Computed values

| Formula | Space group | Theory | Longest Sn–X distance (X = first-shell neighbor) [Å] |
|---|---|---|---|
| SrSnS3 | Amm2 | PBE | 2.648 |